Computed values

ScAgCrWO₈ (I4̄m2) by PET-MAD-S 1.6 (machine-learned potential) → mixing energy relative to ScAgCr₂O₈ and ScAgW₂O₈ in the I4̄m2 structure 33.39 meV/atom